crystal & case & theory & remark & initial length of the F–Hf bond to the surface [Å] & pre-recoil Bader charge Q$_{B}$ of the F that receives the kick [e] & average net atomic charge (Bader) per Hf atom bonded to it before the recoil is applied [e] \\
\hline
amorphous HfO2 with 6.7 OH per nm², then modified (OH replaced by F: 0.8 per nm²) & recoil ejection of F from the surface, kick along the outward normal to the F atom, which has 1 F-Hf bond to the surface and is outermost, 1.19 nm² cell at 0 K & r2SCAN meta-GGA & a learned potential made the glass & 1.97 & -0.74 & 2.67 \\